Crystal & Symmetry & Theory & Magnitude of e²qQ/h at the Zr site [MHz] & Highest pure quadrupole resonance frequency of zirconium [MHz] \\
\hline
Ca2ZrO4 & Pbam & r²SCAN & 46.1 & 12.6 \\